{"compound": "orthorhombic sodium cadmium vanadium oxide NaCdVO4", "space_group": "No. 63", "method": "PBEsol", "calculated largest gap near E_F [eV]": 3.097, "calculated energy separation between the highest filled and lowest empty states [eV]": 3.097}
{"compound": "AlB2-type yttrium diboride", "method": "MS1", "electronic density of states near the Fermi level (within about 0.4 eV) [states/eV per atom]": 0.305}
{"compound": "TaCo2", "space_group": "Fd-3m", "method": "vdW-DF-C09", "net magnetic moment μ [μB/atom]": 0.17}
{"compound": "triclinic Pb2SnS2Se", "space_group": "No. 1", "system": "chlorine incorporated on the selenium sublattice (Cl_Se) (next to 3 Pb and 3 Sn), substitution level 1/6", "method": "r²SCAN+rVV10+SOC", "remark": "doubtful: it includes the strain energy of another functional's geometry", "energy of substitution [eV]": -0.48}
{"compound": "orthorhombic hafnium cobalt platinum germanide Hf3Co2PtGe3", "space_group": "No. 38", "method": "r2SCAN", "mean bond length at the Co site for 12-fold coordination [Å]": 2.771}
{"compound": "V4Fe4Ir5", "space_group": "I4/m", "system": "(100) surface, 9.4 Å film", "method": "PBEsol", "remark": "doubtful", "specific surface energy [J/m^2]": 3.47}
{"compound": "cubic Ra2CaSeO6", "space_group": "No. 225", "system": "(110)-oriented surface, 11.7 Å slab", "method": "HSE06", "E_vac − E_CBM [eV]": 2.75}
{"compound": "rhombohedral Sr-Ir-Cu-Ga compound SrIr2CuGa4", "space_group": "No. 166", "system": "(11-20)-oriented surface, 10.6 Å slab", "method": "PBEsol", "calculated VBM–CBM gap [eV]": 0.00}
{"compound": "Ba2OsH6", "space_group": "Fm-3m", "system": "(111) surface, 13.8 Å film", "method": "N12-SX", "E_vac − E_VBM [eV]": 3.02}
{"compound": "cubic vanadium chromium iridium silicide VCrIrSi", "space_group": "No. 216", "system": "(110)-oriented surface, 4.1 Å slab", "method": "PBEsol", "remark": "doubtful", "electron work function [eV]": 4.73}
{"compound": "monoclinic hafnium zirconium vanadium selenide Hf2ZrVSe8", "space_group": "No. 10", "system": "neutral hafnium vacancy (Vac_Hf) (site 1 of 2), 24-atom supercell", "method": "r²SCAN+D3(BJ)", "remark": "doubtful", "electronic density of states near the Fermi level (within about 0.4 eV) [states/eV per atom]": 0.347, "degree of spin polarisation around E_F [%]": -24.85, "maximum site-projected spin moment [μ_B]": 1.067}
{"compound": "δ-Pd2Al3", "space_group": "No. 164", "method": "BLYP", "electronic density of states near the Fermi level (within about 0.4 eV) [states/eV per atom]": 0.236}
{"compound": "rhombohedral titanium silver telluride Ti3AgTe6", "space_group": "No. 148", "method": "PET-OMAD-S (machine-learned potential)", "G_Hill [GPa]": 21.29, "Young's modulus (Voigt–Reuss–Hill average) [GPa]": 54.51, "elastic stiffness constant C11 [GPa]": 82.75, "elastic stiffness constant C12 [GPa]": 33.32, "elastic stiffness constant C13 [GPa]": 30.98, "elastic stiffness constant C33 [GPa]": 41.18}
{"compound": "tetragonal Fr4OCl2", "space_group": "No. 139", "system": "(100)-oriented surface, 5.8 Å slab", "method": "HISS", "calculated minimum vertical band gap [eV]": 2.259}
{"compound": "cubic manganese zinc chromium sulfide MnZnCr4S8", "space_group": "No. 216", "method": "PBEsol+U", "calculated largest gap near E_F [eV]": 0.946, "calculated energy separation between the highest filled and lowest empty states [eV]": 0.946}
{"compound": "KAgF3", "space_group": "Pnma", "system": "(100) surface, 9.2 Å film", "method": "HISS", "electronic density of states near the Fermi level (within about 0.2 eV) [states/eV per atom]": 0.168}
{"compound": "Mg5GaSn", "space_group": "P4/mmm", "system": "Si substituting for Ga, 1 in 8", "method": "AM05", "remark": "doubtful", "electronic density of states near the Fermi level (within about 0.4 eV) [states/eV per atom]": 0.288}
{"compound": "tetragonal ordered In0.5Al0.5P", "space_group": "No. 115", "system": "lead incorporated on the indium sublattice (Pb_In), dopant: Pb, 12.5%", "method": "r2SCAN", "net spin magnetization integrated over the cell [μ_B]": 0.924, "maximum site-projected spin moment [μ_B]": 0.092}
{"compound": "tetragonal silver indium selenide", "system": "cobalt incorporated on the indium sublattice (Co_In), substitution level 1/8", "method": "BLYP", "remark": "doubtful: the moment doesn't fit the electron count, so bands are partly filled on this k-mesh", "net spin magnetization integrated over the cell [μ_B]": 2.904, "maximum site-projected spin moment [μ_B]": 2.117}
{"compound": "orthorhombic Y-Rh-Bi compound YRh2Bi2", "space_group": "No. 59", "system": "(010)-oriented surface, 4.7 Å slab", "method": "TM", "remark": "doubtful: it includes the strain energy of another functional's geometry", "specific surface energy [J/m^2]": 0.94}
{"compound": "tetragonal yttrium palladium phosphide YPd4P2", "space_group": "No. 136", "system": "neutral antisite palladium on the phosphorus sublattice (Pd_P), 28-atom supercell", "method": "PBEsol", "electronic density of states near the Fermi level (within about 0.4 eV) [states/eV per atom]": 0.568}
{"compound": "tetragonal Mg-Sc-Ni compound MgSc5Ni4", "space_group": "No. 123", "system": "(110)-oriented surface, 6.7 Å slab", "method": "HISS", "remark": "doubtful: it includes the strain energy of another functional's geometry", "specific surface energy [J/m^2]": 1.31}
{"compound": "tetragonal magnesium beryllium tin phosphide MgBeSn2P4", "space_group": "No. 82", "system": "zinc incorporated on the magnesium sublattice (Zn_Mg), substitution level 1/4", "method": "HSE06", "calculated largest gap near E_F [eV]": 1.925, "calculated energy separation between the highest filled and lowest empty states [eV]": 1.925}
{"compound": "orthorhombic barium copper tin germanide Ba2Cu4SnGe3", "space_group": "No. 21", "system": "bismuth incorporated on the germanium sublattice (Bi_Ge) (4-fold site), substitution level 1/9", "method": "r2SCAN", "a-axis length [Å]": 6.313, "b [Å]": 6.339, "lattice constant c [Å]": 10.60, "average nearest-neighbor distance at the 4-coordinate dopant site [Å]": 2.851, "volume change per atom [%]": 2.178}